With DFT (r2SCAN), we obtain for CaIn4 [Imma] an energy above hull (E$_{hull}$) of 41 meV atom⁻¹.